Calculated properties

At the r²SCAN level, LaAlBr₆ [#2] shows a heat of formation of -1.78 eV/atom. According to r²SCAN, LaPaO₄ [#141] has an atomic volume of 14.0 Å3/atom. At the r²SCAN level, the (10-1) surface of Mg15BeSi16As24P8 [P1] shows a γ_surf of 0.88 J m-2. At the r²SCAN+U+rVV10 level, HgCo₃Si₄O₁₁Cl₂ [#8] shows an exfoliation energy per unit area of 13.1 meV/Å^2. At the HSE06 level, AlVO₄ [#2] shows a calculated band gap Eg of 4.72 eV. According to r²SCAN+rVV10, Cs₂Ca₆Ag₂SnSb₃ [#99] has a heat of formation of -0.82 eV/atom. At the r²SCAN level, Ag₃Cd₂ScSn₁₂Te₁₈ [#10] shows an atomic volume of 30.2 Å3/atom. At the r²SCAN+rVV10 level, the (102) surface of In2SbP [I-42d] shows a γ_surf of 0.67 J m-2. At the r²SCAN+rVV10 level, BiZn₂O₃(OH)₃ [#11] shows a density of 5.98 g/cm3, an energy relative to competing phases of 35 meV/atom and an energy of cohesion of 3.72 eV/atom. At the r²SCAN+rVV10 level, Mg₃Se₂S [#119] shows a calculated band gap Eg of 3.44 eV. According to the study of a defect (r²SCAN, against HSE06's band edges), Ge on As's site in AgAsO2F2 [Cmmm] has a ΔEf of the defect at midgap under optimal growth conditions for its formation of 0.64 eV. According to r²SCAN+rVV10, HgCd4ZnTe2Se4 [Cm] has a heat of formation of -0.58 eV/atom. According to r²SCANh, YAl3S6 [R3] has a calculated minimum direct energy gap of 3.48 eV, a calculated Eg^SOC of 3.19 eV, a density of 3.15 g/cm3 and an energy relative to competing phases of 117 meV/atom. According to r²SCAN, a dilute O solute in Zr31N32 [Pm-3m] has an E_sol(O_N) of -3.05 eV, a heat of solution of oxygen on the nitrogen sublattice at the solubility limit of 1.16 eV and a ΔV per O-for-N substitution of 0.1 Å3. According to r²SCAN, Mg2Pd5Si [Pbam] has a heat of formation of -0.72 eV/atom. At the BEEF-vdW level, NaWO₃ [#12] (compare: mixture) shows an energy of formation ΔEf at the BEEF-vdW level of -2.069 eV/atom, a σ(ΔEf) over the BEEF-vdW ensemble of 0.266 eV/atom, a spread in the energy relative to the mixture of competing phases of 20 meV/atom and an ensemble probability of stability against decomposition into its competing phases of 0.00 %. According to r²SCAN, Cu₁₅O₈ [#166] has a B0 of 92 GPa. At the r²SCAN+rVV10 level, Nd₂YMgO₅Cl [#14] (remark: 4f moments left out) shows a net spin moment of 0.00 μ_B/atom. According to r²SCAN, LiMg₆Ni [#139] has a B0 of 47 GPa. At the r²SCAN level, Co₁₆Si₁₅As [#1] shows an atomic volume of 10.6 Å3/atom. At the r²SCAN+rVV10 level, a Ba₂P₂S₆(111) slab [#2] shows a γ_surf of 0.39 J m-2. At the PBEsol level, BaCoGa₆ [#123] shows an atomic volume of 18.6 Å3/atom. According to r²SCAN, the Heᵢ defect in YZr₃N₅ [#8] (remark: in a cell of 18 atoms) has a binding energy of a single interstitial He atom of -0.61 eV and a relaxation volume of one He interstitial of 1.6 Å3. At the r²SCAN+rVV10 level, Cu3Be2B3Te8 [P-4] shows an atomic volume of 21.7 Å3/atom. At the r²SCAN level, Cs₃GdSc₂O₆ [#12] (remark: the magnetic order is undecided) shows a net spin moment of 0.58 μ_B/atom. According to RPBE, a Ni₄GaAl₃(110) slab [#229] has a RPBE-calculated hydrogen adsorption energy ΔE_H* of -0.19 eV, a CH₃ adsorption energy using the revised PBE functional of Hammer, Hansen and Nørskov of 1.10 eV and a relative adsorption energy Ead(H) − Ead(CH₃) at the RPBE level of -1.29 eV. According to r²SCAN+rVV10, a wurtzite CdSe(10-10) slab [#186] has a γ_surf of 0.43 J m-2. According to r²SCAN, the (001) surface of Ta33Zn7 [P21/m] has a workfunction of 3.73 eV. At the PBEsol level, the (111) surface of Ru2ZnSn [Fm-3m] shows a γ_surf of 2.13 J m-2. According to r²SCAN+U+rVV10, CuPd(HCO₃)(NO₃)₃ [#4] has a B0 of 18 GPa. At the r²SCAN level, V₄ZnSi₇ [#15] shows a heat of formation of -0.37 eV/atom. At the r²SCAN level, ZnAl₄As₄Se [#160] shows a net spin moment of 0.00 μ_B/atom.